| Formula | Space group | System | Theory | Remark | Heat of formation [eV per atom] |
|---|---|---|---|---|---|
| In3AlP4 | Amm2, orthorhombic | - | DFT (r2SCAN) | - | -0.45 |
| InGaAl6P6As2 | Cm, monoclinic | - | DFT (PBE) | doubtful: it includes the strain energy of another functional's geometry | -0.51 |
| Al5Ga3N8 | Cm, monoclinic | - | PET-MAD-S 1.6+D3(BJ) (machine-learned potential) | - | -1.33 |
| Sb2SeTe2 | R3m, rhombohedral | - | SevenNet-0 (machine-learned potential) | doubtful: it includes the strain energy of another functional's geometry | -0.18 |
| ZrHfO4 | Pmmn | - | DFT (PBE) | doubtful: it includes the strain energy of another functional's geometry | -3.46 |
| PdNiSi | P-62m | - | r2SCAN+rVV10 | doubtful: it includes the strain energy of another functional's geometry | -0.63 |
| Ti2Cd | I4/mmm, tetragonal | - | PET-OMat-S (machine-learned potential) | - | -0.09 |
| zirconium nitride bromide | Pmmn, orthorhombic | - | PBE+D3(BJ) | - | -1.78 |
| PtNiSi2 | Pmc21, orthorhombic | - | DFT (PBE) | doubtful: it includes the strain energy of another functional's geometry | -0.56 |
| Hf2CN | P-3m1, trigonal | - | DFT (PBE) | doubtful: it includes the strain energy of another functional's geometry | -1.25 |
| TiGeAs2O | P21 | - | DFT (PBE) | - | -0.70 |
| Sr2HfZrO6 | Pmna, orthorhombic | - | DFT (PBEsol) | - | -3.46 |
| Zn2Ti3O8 | R-3m, rhombohedral | - | DFT (PBEsol) | - | -2.57 |
| Hf2ZrTiO8 | C222, orthorhombic | - | DFT (r2SCAN) | doubtful: it includes the strain energy of another functional's geometry | -3.70 |
| GaAl2BN4 | Aem2, orthorhombic | - | MACE-MPA-0 (machine-learned potential) | - | -0.99 |
| CuTiO2 | R-3m, rhombohedral | - | rev-vdW-DF2 | doubtful: it includes the strain energy of another functional's geometry | -2.13 |
| Ti2VN3 | I4/mmm, tetragonal | - | DFT (r2SCAN) | - | -1.72 |
| In5P4As | Imm2, orthorhombic | - | DFT (PBE) | - | -0.25 |
| LuTiB4 | Immm, orthorhombic | - | DFT (LDA) | doubtful: it includes the strain energy of another functional's geometry | -0.89 |
| Co2CuS4 | Fd-3m | - | DFT (r2SCAN) | - | -0.53 |
| BaCoMnGe2 | Fdd2 | - | DFT (r2SCAN) | doubtful: it includes the strain energy of another functional's geometry | -0.29 |
| TiGePTe2 | R3m, rhombohedral | nanosheet, layer number N = 1 | r2SCAN+D3(BJ)-ATM | - | -0.33 |
| HfNF | Pmn21 | - | DFT (PBEsol) | doubtful: it includes the strain energy of another functional's geometry | -2.52 |
| Sn4Si3GeO16 | Immm, orthorhombic | - | RPBE | doubtful: it includes the strain energy of another functional's geometry | -1.67 |